Computed values

Calculations on Sr3NiIn3Ge2 [P-62m] with r²SCAN yield a C_abs/V of a small sphere in water (400–700 nm) of 16 μm²/μm³ and a C_abs/V of a small sphere in water (700–1350 nm) of 4.4 μm²/μm³.
With r²SCAN, we obtain for Ba2Pd6GeAs [R-3m] an elastic constant C11 of 136 GPa, an elastic constant C12 of 71.2 GPa, an elastic constant C13 of 72.2 GPa, an elastic constant C33 of 122 GPa, an elastic constant C44 of 20.5 GPa and an elastic constant C14 of -11.2 GPa.
With r2SCAN+rVV10 shifted to the HSE06 gap, we obtain for ScCuBaTe2Se [Cmcm] a calculated E_onset − Eg of 0.52 eV, a direct absorption edge (α = 10 μm⁻¹) of 2.49 eV, an optical absorption coefficient for vertical transitions at a wavelength of 589 nm of 4.6 per μm and an ideal solar cell efficiency for a 0.5 μm thick absorber with direct absorption only of 17.6 %.
With HSE, we obtain for C11H11FO2 [P21] a calculated smallest valence-to-conduction band separation at the same k-point of 4.70 eV and a calculated energy gap including spin-orbit interaction of 4.64 eV.